Calculated properties

Q: What does DFT (r2SCAN) give for the neutral Ta vacancy in cubic ScTaAl4 (space group F-43m) (cell size N_atoms = 24) (remark: doubtful)?
A: The mean density of states in a window of roughly ±0.4 eV centred on E_F is 0.248 states/eV per atom.

Q: What does r2SCAN+rVV10 give for a neutral Pt vacancy (site 4 of 4) in Pt4S3Te5 (space group P3m1) (36-atom cell, from the pure elements)?
A: The defect formation enthalpy ΔH_f is 3.1 eV.

Q: What does DFT (PBEsol) give for the (010) surface plane of orthorhombic LaPdZn2Si (space group Imm2) (8.6 Å thin film) (remark: doubtful)?
A: The mean density of states in a window of roughly ±0.2 eV centred on E_F is 0.523 states/eV per atom.

Task: estimate the HISS result for neutral antisite Al on the Ga sublattice (site 2 of 3) in monoclinic Ga3AlP2As2 (space group Pm) (cell size N_atoms = 32).
Answer: calculated widest gap in the density of states around E_F 2.381 eV and calculated occupied-unoccupied gap 2.381 eV

Task: estimate the vdW-DF2 result for Co4Pt3Pd (space group P4/mmm).
Answer: mean density of states in a window of roughly ±0.4 eV centred on E_F 1.154 states/eV per atom, degree of spin polarisation around E_F -63.58 % and maximum local spin moment 1.831 Bohr magnetons

Task: estimate the DD-PBE0 result for orthorhombic LiBC2O4F2 (space group Cmcm).
Answer: calculated widest gap in the density of states around E_F 9.083 eV and calculated occupied-unoccupied gap 9.083 eV

Task: estimate the DFT (PBEsol) result for the (010) surface plane of monoclinic CoCrP2 (space group P21/m) (9.2 Å thin film).
Answer: workfunction 4.8 eV

Task: estimate the DFT (r2SCAN) result for the (100) surface plane of tetragonal BaSrRu2O6 (space group I-42m) (5.6 Å thin film).
Answer: magnetization M 0.4 μB/atom

Task: estimate the PBEsol+SOC result for neutral antisite Cu on the Li sublattice in tetragonal LiSr2CuO4 (space group P4/mmm) (cell size N_atoms = 32) (remark: doubtful).
Answer: total magnetization of the cell 0.222 Bohr magnetons, maximum local spin moment 0.081 Bohr magnetons and maximum absolute local orbital moment 0.018 Bohr magnetons

Task: estimate the DFT (r2SCAN) result for Cu2ZnGeS2TeSe (space group P1).
Answer: ΔE_mix vs. C2 Cu2ZnGeS2Te2 and C2 Cu2ZnGeS2Se2 7.714 meV per atom

Task: estimate the hybrid DFT (HSE06) result for a Ga dopant on a Si site in monoclinic BaAg2SiSTe3 (space group Cm) (1-in-4 replacement).
Answer: calculated widest gap in the density of states around E_F 1.286 eV and calculated occupied-unoccupied gap 0.000 eV

Task: estimate the hybrid DFT (HSE06) result for the neutral In vacancy (site 1 of 2) in monoclinic ScInGaN3 (space group C2) (36-atom cell, chemical potentials of the pure elements) (remark: doubtful: it includes the strain energy of another functional's geometry).
Answer: defect formation enthalpy ΔH_f 5.9 eV